tetragonal Na<sub>2</sub>NiH<sub>4</sub> (I4/mmm, #139), Zn replacing Ni, sublattice concentration 1/9 by r²SCAN+rVV10 -> substitution energy 0.73 eV
cubic ScPd (Pm-3m, #221), Au replacing Pd, sublattice concentration 1/16 by rMS-RPBEl (remark: doubtful: it includes the strain energy of another functional's geometry) -> substitution energy 0.06 eV
stannite Cu<sub>2</sub>ZnSiTe<sub>4</sub> (I-42m, #121), Se replacing Cu, sublattice concentration 1/10 by PET-OMat-S+D3(BJ) (machine-learned potential) -> substitution energy 1.30 eV
tetragonal ScPdAuCu (I-4m2, #119), Ni replacing Pd, sublattice concentration 1/8 by DFT (PBEsol) -> substitution energy 0.81 eV
PbZrO3 (Imma), Sc substituting for Zr, 1 in 6 by DFT (r2SCAN) -> substitution energy 2.18 eV
rhombohedral HfAuN (R-3m, #166), Ag replacing Au, sublattice concentration 1/8 by DFT (PBEsol) -> substitution energy 0.56 eV
tetragonal Mg<sub>4</sub>Ag<sub>3</sub>In (P4/mmm, #123), Tl replacing In, sublattice concentration 1/4 by OFR2 (remark: doubtful: it includes the strain energy of another functional's geometry) -> substitution energy 0.23 eV
Sr3Rh2Zn (R-3c), Ba substituting for Sr, 1 in 12 by PET-OMat-S (machine-learned potential) -> substitution energy 0.13 eV
hexagonal ScSe (P6<sub>3</sub>/mmc, #194), I replacing Se (site 1 of 2), sublattice concentration 1/16 by mBEEF (remark: doubtful: it includes the strain energy of another functional's geometry) -> substitution energy 2.75 eV
trigonal Mg<sub>3</sub>Nb<sub>6</sub>O<sub>11</sub> (P-3m1, #164), Br replacing O (next to 1 Mg and 3 Nb), sublattice concentration 1/22 by DFT (r2SCAN) -> substitution energy 4.18 eV
WO3 (Pbcn), Fe substituting for W, 1 in 8 by r²SCAN+rVV10 (remark: doubtful: it includes the strain energy of another functional's geometry) -> substitution energy 7.52 eV
tetragonal Y<sub>2</sub>Co<sub>4</sub>GaGe<sub>3</sub> (P-4m2, #115), In replacing Ga, sublattice concentration 1/4 by DFT (r2SCAN) -> substitution energy 1.06 eV
Sr2MgAu3Al4 (C222), Si substituting for Al (site 1 of 3), 1 in 12 by r²SCAN-L (remark: doubtful: it includes the strain energy of another functional's geometry) -> substitution energy 0.60 eV
cubic MoCoGa (F-43m, #216), W replacing Mo, sublattice concentration 1/8 by DFT (r2SCAN) -> substitution energy 0.23 eV
trigonal LaAgCdP<sub>2</sub> (P3m1, #156), Ni replacing Ag, sublattice concentration 1/9 by r²SCAN+rVV10 -> substitution energy 0.38 eV
2H-TaS<sub>2</sub>, P replacing S, sublattice concentration 1/16 by HSE06+D3(BJ) (remark: doubtful: the cells may differ in a second way, such as a distortion that only some of them made, so their differences needn't come from the stated change) -> substitution energy 2.08 eV